Simulation summary

NbTiC2 [P4/nmm, no. 129] (2:2 superlattice) was studied in DFT (PBEsol), where its mean density of states in a window of roughly ±0.4 eV centred on E_F equals 0.298 states/eV per atom.
Within DFT (PBEsol), Al2InP2As [I-4m2, no. 119] (under biaxial strain of -3% in the (001) plane) is found to have a lattice constant a of 3.889 Å, a cell length c of 17.55 Å, a crystallographic density D_x of 3.823 g/cm^3, a mean distance to the closest neighbouring atom of 2.398 Å, a d_min(P–first shell) of 2.362 Å and a first-shell P bond distance (max.) of 2.509 Å.
Within PET-MAD-S 1.6 (machine-learned potential), hexagonal La2O3 [P-3m1] (at 7.5 GPa) is found to have a mean phonon thermal conductivity κ_ph at a temperature of 300 K of 8.627 W/m-K, a κ_lat ⊥ c at 300 K of 8.913 W/m-K, a κ_L,c(300 K) of 8.055 W/m-K and a direction-averaged lattice contribution to the thermal conductivity at 300 K with every element isotopically pure of 8.630 W/m-K.
Within EAM (force field), Al2CuTi [P4/mmm, no. 123] (remark: doubtful: it relaxed to a cell whose proportions differ from the given one's by over 8%) is found to have a lowest Γ-point phonon frequency excluding acoustic modes (imaginary reported as negative) of 138.4 cm-1.
TaN [P-62m, no. 189] was studied in DFT (r2SCAN), where its electron-phonon resistivity at 300 K equals 11.2 micro-ohm cm. Experiment gives TaN (P-62m) a resistivity of 128 μΩ cm (ε).
Within HSE06@PBE, PtS [P42/mmc] (+3% uniaxial strain along [001], other dimensions held) is found to have a calculated VBM–CBM gap of 1.30 eV. Measurements on unstrained PtS (P42/mmc) find an optical gap of 0.8 eV (298 K).
Cu2TaTi [Fm-3m, no. 225] was studied in DFT (PBE) (remark: doubtful: it includes the strain energy of another functional's geometry), where its formation energy per atom equals 0.08 eV per atom.
Within PET-OMAD-S (machine-learned potential), Ni2Pt3 [P-3m1, no. 164] is found to have a mean atomic volume of 14.2 Å3/atom.